Al1 Ni1 P1 [#216]; MACE-MPA-0 (machine-learned potential); bulk modulus: 134 GPa
Se4 Ti5 [#87], Bi_{Ti} (7-fold site), 6.67% Bi; HSE06; density of electronic states g(E) within roughly 0.4 eV on either side of the Fermi level: 0.445 states/eV per atom
Ge3 Si1 [#156], P_{Si} (site 1 of 4), 1 in 12; r²SCAN+rVV10 (remark: doubtful); total spin magnetic moment of the cell: 0.250 μ_B; maximum spin magnetic moment on a single atom: 0.022 μ_B
Zr2CrN3 [Immm], (010) surface, 6.7 Å film; r2SCAN; density of electronic states g(E) within roughly 0.2 eV on either side of the Fermi level: 0.214 states/eV per atom; spin polarization near the Fermi level: 3.79 %; maximum spin magnetic moment on a single atom: 3.134 μ_B
wolframite-type ScTaO₄, Lu_{Ta}, 1 in 4; HSE06; substitutional energy: 4.8 eV
brannerite UTi₂O₆ (010) surface, 5.6 Å film; PBEsol; maximum spin magnetic moment on a single atom: 1.556 μ_B
ScAgZn2 [Fm-3m], (110) surface, 13.5 Å film; r2SCAN; surface energy σ: 1.3 J m-2
Cd7 Mg1 S8 [#156], Ag_{Cd} (site 2 of 3), 1 in 14; PBEsol; substitutional energy: 2.0 eV
SrCa2WN4 [Pmn21], neutral W vacancy, 32-atom cell, from the pure elements; MACE-MPA-0 (machine-learned potential); E_f: 7.6 eV
Al7 Ga1 N8 [#42], Ga_{Al}× (site 3 of 4), 64-atom cell; HSE06; average outward displacement of the defect's nearest neighbors: 0.043 Å; displacement d_max of the most displaced host atom: 0.056 Å
Bi1 Ge1 Te3 [#162], 2D sheet, 1 layer; rVV10; conduction band minimum below the vacuum level: 4.5 eV
TiGeO4, (100) film, about 9 Å thick (on the ordered crystal's own axes), with Sn for the outermost Ti; HSE12s+SOC; calculated VBM–CBM gap: 3.6 eV